Sr2Se3S3 in P1 by r2SCAN+D3(BJ)-ATM -> electron effective mass m* 0.57 m_0
monoclinic Hf$_2$SnS$_4$Se$_2$ in Cm by r2SCAN-L (remark: doubtful) -> electron effective mass m* 0.71 m_0
tetragonal RbCsTe in P4/nmm by r2SCAN -> electron effective mass m* 0.31 m_0
rhombohedral Ga$_3$AlN$_3$P in R3m by HSE06 -> electron effective mass m* 0.20 m_0
rhombohedral ordered Cd$_{0.2}$Zn$_{0.8}$Se$_{0.4}$Te$_{0.6}$ in R3m by r2SCAN+D3(BJ) -> electron effective mass m* 0.13 m_0
rhombohedral NaAu$_2$AlF$_6$ in R$\bar{3}$ by MS-B86bl -> electron effective mass m* 0.62 m_0
tetragonal NaScW$_2$O$_8$ in I$\bar{4}$ by PBEsol -> electron effective mass m* 2.21 m_0
monoclinic Ge$_2$BiSbSe$_5$ in Cm by HISS -> electron effective mass m* 0.16 m_0
trigonal ordered Mg$_{0.125}$Zn$_{0.875}$S$_{0.125}$Se$_{0.875}$ in P3m1 by PBEsol -> electron effective mass m* 0.11 m_0
orthorhombic ordered InTe$_{0.5}$S$_{0.5}$ in Pmn2$_1$ by PBEsol (remark: doubtful: the k-points may have missed a band edge, or a crossing of bands) -> electron effective mass m* 0.24 m_0
trigonal RbAgTiF$_6$ in P312 by LDA (remark: doubtful) -> electron effective mass m* 3.19 m_0
tetragonal ordered Mg$_{0.5}$Cd$_{0.5}$SnP$_2$ in I$\bar{4}$ by SCAN -> electron effective mass m* 0.11 m_0
orthorhombic Ba$_2$SeS$_2$ in Cmc2$_1$ by WC -> electron effective mass m* 0.48 m_0
Ag2CdSnTe3Se in Cm by LMBJ -> electron effective mass m* 0.10 m_0
monoclinic La$_4$C$_4$SO$_3$ in Cm by r2SCAN+D3(BJ) (remark: doubtful) -> electron effective mass m* 1.88 m_0
orthorhombic Cs$_2$SnBrI$_3$ in Immm by HLE16 -> electron effective mass m* 0.22 m_0